DD-r2SCAN gives Sn incorporated on the Mg sublattice (Sn_Mg) in magnesium oxide [Fm-3m] (most stable geometry for each charge state) (remark: not checked against measurements) a (2+/0) transition level above the valence band of 5.98 eV, a pressure dependence of the (+2/0) level above EV, d(ET − EV)/dP of 29 meV/GPa and a pressure dependence of the (+2/0) level depth below EC, d(EC − ET)/dP of 36 meV/GPa.

r2SCAN+rVV10 predicts that methoxo(methyl)bis(methylcyclopentadienyl)hafnium adsorbed on Mo native oxide, modeled as a-MoO3 with 4.1 OH/nm² (in-plane cell area 1.46 nm²) (remark: a lower, reacted state exists; an electron probably moves on adsorption; one patch of a glass that a learned potential made) has a change in the cell's dipole moment on adsorption (positive if its positive end points outward) of 0.84 e Å, a zero-point energy correction to the adsorption energy of 0.02 eV and a ΔS_ads^harm at 250 °C, 1 bar of -216 J/(mol K).

r2SCAN ΔSCF predicts that a hydroxyl's O at interstitial H (charge +1) in amorphous InGaZnO4 of low density (4.75 g/cm³) (remark: a learned potential made the glass; some sites aren't minima in HSE06; some sites include a lasting rearrangement of the glass) has a site-to-site variation (1σ) in the O 1s core-level shift across 32 sites of 0.32 eV.

PBEsol ΔSCF on r2SCAN+rVV10 geometries gives an O atom (in Cl3HOW; bonded to H and W) of the adsorbed product of the step O-WCl4* + H2O → O-WCl3(OH)* + HCl (earlier: WCl5 binds at O-H and loses Cl as HCl) on α-cristobalite SiO2 (101) with silanol number αOH = 4.9 nm⁻² (single silanols) (areal coverage of 0.61 per square nanometer) (remark: not checked against measurements; the product may have lower forms; less sure, as electrons probably drifted into a level that the hole pulls down) an O 1s core-level shift with respect to O bound to 2 H atoms in gaseous H2O of -1.88 eV.

CCSD(T)//PBE0-D3(BJ) predicts that the gas-phase reaction Ga(OEt)3 → Ga(OH)(OEt)2 + C2H4 (remark: not checked against measurements) has a ΔH_rxn at 298 K of 48.1 kJ mol⁻¹.

r2SCAN+rVV10 predicts that wurtzite Al0.67Sc0.33N with Ca on 8.33% of the cation sites and Si on 8.33% of the cation sites (stress-free, one quasi-random Al24Sc16Si4Ca4N48 cell) has a stiffened longitudinal acoustic velocity along c of 8.47 km s⁻¹.

rev-vdW-DF2//r2SCAN+rVV10 gives the reaction O-ZnEt* + O3 → O-Zn(CH2CH2-OOOH)* (oxidant's insertion; following O-H* + ZnEt2 → O-ZnEt* + C2H6; the grafted Zn is bonded to one O and one OH of the surface) on hexagonal wurtzite ZnO(0001) surface hydroxylated with 5.6 bridge-bonded OH per nm² (in-plane supercell area 1.08 nm²) (remark: not checked against measurements; a higher saddle may lie on the way; a spin crossing wasn't calculated; an electron probably moves on adsorption; its electronic state is in doubt; one determinant describes ozone poorly; the polar slab has an unscreened field; the surface has already gained unpaired spins) an activation barrier from the adsorbed state of 0.84 eV.

LAK on r2SCAN geometries gives an O atom (bonded to 1 In and 2 Ga; to 2 In and 1 Ga without the defect; 2.04 Å from the defect) at an O vacancy (charge +2; the missing O was bonded to 1 In and 2 Ga; nearest metals Ga at 2.3 Å, Ga at 2.4 Å, In at 2.4 Å, Ga at 3.1 Å and Ga at 3.1 Å) in amorphous In-Ga oxide (In:Ga = 2:1) (remark: such values missed their lab check; a learned potential made the glass; the structure isn't a minimum in HSE06; includes a lasting rearrangement of the glass) a ¹⁷O C_Q of 4.71 MHz.

r2SCAN+rVV10 gives AlN (wurtzite), Zn content 8.33% and Si content 8.33% of cation sites ((0001)-oriented film at 0% biaxial strain, single Al40Zn4Si4N48 special quasirandom structure) (remark: this method missed its lab check) an ordinary component of the high-frequency dielectric tensor, E ⊥ c of 4.33 and a high-frequency dielectric constant parallel to the c axis of 4.54.

optB88-vdW//rev-vdW-DF2 gives CCHCHCCCO* dissociation into CCHCHCC* and CO* on Ir(211) (remark: not checked against measurements) a ΔE_rxn (species adsorbed separately) of -1.45 eV.

optB88-vdW//PBE0-D3(BJ) gives the gas-phase reaction Hacac → CH3C(O)CHC(CH2)OH + H (Hacac: acetylacetone (enol)) (remark: not checked against measurements) a ΔrH(298 K) of 369.8 kJ mol⁻¹.

LAK + Landauer transport predicts that Mo substituting for Si at the asymmetric 60° grain boundary (-9 3 4)/(-5 -1 20) in C11b MoSi2 (lowest-energy configuration found, 6.63 antisites/nm²) (remark: the same calculation in r2SCAN missed its lab check on pure metals' clean boundaries; includes any change in the boundary's own structure; a lower structure may exist; sensitive to the cell, as the crystal has few channels; may not be converged) has a change in specific resistance relative to the clean grain boundary of 22.5 fΩ m².

ωB97M-V without VV10//ωB97X-D3(BJ) gives gaseous Rh(iPr-amd)(CO)2 (name: dicarbonyl(N,N'-diisopropylacetamidinato)rhodium) (remark: not checked against measurements) a mean static electronic polarisability of 26.4 Å3.

ωB97M-V//ωB97X-D3(BJ) predicts that gaseous CH3CH2CH2CH2O (remark: not checked against measurements) has a first adiabatic ionization energy (cation relaxes to a rearranged structure) of 6.03 eV.

DFT-HSE06 gives Re on Sn's site in rutile SnO2 [P42/mnm] (remark: spin-orbit coupling matters here, and is left out; less sure for a partly filled d or f shell; the host's gap may be too narrow) a (3+/2+) triple donor level above the valence band of 0.33 eV, a (3+/2+) triple donor level below the conduction band of 2.54 eV, a (2+/1+) double donor level above the valence band of 1.76 eV, a (2+/1+) double donor level below the conduction band of 1.10 eV, a (1+/0) donor level above the valence band of 2.48 eV and a donor ionization energy (1+/0) of 0.39 eV.

RPBE ΔSCF on r2SCAN+rVV10 geometries predicts that a surface Mo atom (bonded to 10 Mo, and to Xe of the adsorbate; level with the adsorbate-free surface's top heavy atom) beside reacted XeF2 (split into Xe (on Mo) and 2 × F (on Mo)) on bare Mo(110) (coverage 0.89 per nm²) (remark: its lab check passed, but had no case like this; other products may be lower) has a Mo 3d5/2 binding energy (referenced to the Fermi level, calibrated to one measured line) of 227.61 eV and a XPS chemical shift of Mo 3d5/2 from the substrate component of -0.28 eV.

HSE06 ΔSCF on r2SCAN geometries gives an In atom (neighbours O at 2.05, 2.10, 2.10, 2.15 and 2.17 Å; nearest metal Ga at 3.00 Å) in amorphous phase of In-Ga-Zn-O with 5:1:3 cation stoichiometry (defect-free, melt-quenched sample 3) (remark: not checked against measurements; a learned potential made the glass) an In 3d chemical shift in binding energy, referenced to the average of all In sites in the defect-free film of -0.15 eV.

ωB97M-V//ωB97X-D3(BJ) predicts that the vapor-phase conversion of Al(C2H5)3 and CH3 into Al(C2H4)(C2H5)2 and CH4 by an abstraction mechanism has an Eckart-barrier tunneling enhancement factor at the highest saddle point at 100 °C of 7.7, an Eckart-barrier tunneling enhancement factor at the highest saddle point at 200 °C of 3.3, an Eckart-barrier tunneling enhancement factor at the highest saddle point at 300 °C of 2.2 and an Eckart-barrier tunneling enhancement factor at the highest saddle point at 400 °C of 1.8.

HSE06 on r2SCAN geometries predicts that InGaZnO4 (R3m) with Ti on 11.1% of the In sites (1.4×10²¹ cm⁻³) (crystal with Ga and Zn in separate layers, periodic array of neutral dopants, at the undoped r2SCAN lattice, no spin-orbit coupling) (remark: not checked against measurements) has a mean energy of the minority-spin Ti d level in the conduction band (above the valence band edge) of 6.43 eV, a bottom of the minority-spin Ti d level in the conduction band (above the valence band edge) of 6.23 eV, a top of the minority-spin Ti d level in the conduction band (above the valence band edge) of 6.67 eV, a filling fraction of the minority-spin Ti d level resonant with the conduction band of 0.0 % and a share on Ti of the minority-spin Ti d level in the conduction band of 52 %.

r2SCAN-D4//ωB97X-D3(BJ) gives the gas-phase ion-pair formation e⁻ + Ru(allyl)Br(CO)2 → Ru(allyl)(CO)2⁺ + Br⁻ + e⁻ (remark: not checked against measurements) a thermodynamic energy threshold E_thr at 0 K of 6.77 eV.

RPBE//r2SCAN+rVV10 predicts that the etch step (*Ge)2(*GeCl)SiCl + Cl(g) → (*Ge)2SiCl2 + *GeCl• (Cl• breaking the Si-Ge dimer bond, from the Si side; Ge in place of three of the site's Si neighbours) on Si(100)-(2×1) passivated with one Cl per dimer atom (two per dimer) (1.18 nm² slab cell) (remark: r2SCAN+rVV10 missed its lab check on barriers; its electronic state is in doubt; other bonds change too; semilocal DFT tends to lower or remove radicals' barriers; the etchant has already bound at the start; the saddle may be that of another motion; without the halogen atom's spin-orbit coupling) has a transition-state energy relative to the separated reactants of -0.51 eV.

r2SCAN+rVV10 gives pseudomorphic Ta on bare TiN(100) (remark: this method missed its lab check on wetting) a ΔEf (ML 1) per atom vs. unstrained bulk metal, negative for wetting of 0.95 eV, an energy per atom to add ML 2, referenced to strain-free bulk metal of 0.13 eV, an energy per atom to add ML 3, referenced to strain-free bulk metal of 0.18 eV, a surface energy change Δγ at 1 ML, with the film metal referenced to its bulk of 1.71 J m⁻² and an energy released per atom on forming the first monolayer from free gas-phase atoms (positive if exothermic) of 7.36 eV.

scalar-relativistic MP2 gives a two-atom system of uncharged Sr and Tl in free space (lowest electronic state found, relative to the separated-atom limit) (remark: not checked against measurements; lacks spin-orbit coupling, which matters here) an interatomic potential at 3 Å of 0.085 eV.

optB88-vdW//r2SCAN+rVV10 predicts that the reaction Si(nPr)(OMe)3 → C6H15O3Si* + H* (by C-H scission; Si(nPr)(OMe)3 = trimethoxy(propyl)silane) on bare Pt(111) (1.07 nm² cell) (remark: r2SCAN+rVV10 missed its lab check on barriers; its electronic state is in doubt) has an Ea from the adsorbed state of 0.94 eV and a transition-state energy relative to the separated reactants of -0.33 eV.